DFT results

When wurtzite-stannite copper cadmium germanium sulfide is calculated with a switching path (energies and Berry phases in r2SCAN+rVV10), the intrinsic coercive field is 46.7 MV/cm.

We ran PBEsol, from the optical spectrum on Au2GaAl3 (space group P-4m2) (wavelength: 633, thickness: 10) and found that its free-carrier plasma energy is 7.56 eV.

When ordered W₀.₈Mo₀.₂ (space group I4/m, #87) (wavelength: 633, thickness: 10) is calculated with r2SCAN meta-GGA, the C* is 3, the solar absorptance αs (flat surface) is 38 %, the T_vis (10 nm film) is 16 % and the energy width of the hyperbolic regime is 0.00 eV.

We ran phonons alone in r2SCAN, at 300 K on ThAsS (space group P4/nmm) and found that its electron λ_mfp (300 K, r2SCAN) is 5.9 nm.